First-principles data

Within DD-RSH-CAM, Te substituting for S (site 2 of 6) in Cd7S6Se (R3m) (1 in 18) is found to have a theoretical largest spacing between adjacent energy levels near the Fermi level of 1.982 eV and a theoretical occupied-unoccupied gap of 1.982 eV.